{"formula": "monoclinic ordered Cd0.25Hg0.25Zn0.5Se", "sg": "No. 8", "case": "+1% uniaxial strain along [100]", "xc": "PBEsol", "energy relative to the unstrained cell [meV/atom]": 0.436, "uniaxial stress, positive in tension [GPa]": 0.556}
{"formula": "monoclinic ScBiSb2Se2Te4", "sg": "No. 6", "case": "+1.5% biaxial strain in the (010) plane, other dimensions held", "xc": "vdW-DF-C09", "energy relative to the unstrained cell [meV/atom]": 3.737, "mean in-plane stress, positive in tension [GPa]": 1.255}